At the PBEsol on r²SCAN geometries level, Au migration by the vacancy mechanism in TiSi2 (Cmcm) (on Si's site, paired with a vacancy of Si, axes a < c < b) (remark: not checked against measurements; activation energies built on it missed their lab check) shows a migration barrier within the (010) plane of 1.00 eV, an upper bound on the barrier to 3D long-range migration, Em of 2.34 eV and a maximum saddle-point energy of the dopant-moving jumps, with the lowest dopant–vacancy pair as zero of 1.00 eV.